First-principles data

Formula & Space group & Method & max. long-lived d moment (PM state) [μB] & Maximum short-time (τ = 0) d-shell moment [μB] \\
\hline
PdPtMnTe6 & P312, no. 149 & PBEsol+DMFT & 2.927 & 3.189 \\